With TASK, we obtain for K₂CuIn₃Se₆ in C2/c (geometry: r2SCAN-rVV10) a theoretical band gap of 1.79 eV.
Experimentally, CsDyCdSe3 (Cmcm) has a band gap of 2.57 eV (single crystal, (010) face). With r2SCANh, we obtain for CsDyCdSe₃ in Cmcm (remark: 4f levels left out) a theoretical band gap of 3.23 eV.
In experiments on BaTiO3 (P4mm), the band gap is 3.3 eV (n-type). Calculations on tetragonal BTO in P4mm (geometry: r2SCAN) with HSE06 with spin-orbit coupling yield a theoretical band gap of 3.31 eV.
With revPBE+D3, we obtain for molybdenum sesquisulfide in P2₁/m a theoretical band gap of 0.00 eV.
With MS2, we obtain for aluminium chloride in C2/m a theoretical band gap of 6.13 eV.
Measurements on Ag8GeS6 (Pna21) find a band gap of 1.39 eV (single crystal, photocurrent quantum yield spectra). Calculations on orthorhombic Ag₈GeS₆ (geometry: r2SCAN) with PBE0 yield a theoretical band gap of 2.20 eV.
With HSE06 hybrid DFT, we obtain for thallium bismuth telluride in R3̄m a theoretical band gap of 0.79 eV.
In experiments on K3Ta2AsS11 (Cc), the optical gap is 2.21 eV (powder, electronic absorption spectroscopy). With B3LYP, we obtain for K₃Ta₂AsS₁₁ in Cc (remark: it relaxed far from the starting structure) a theoretical band gap of 3.23 eV.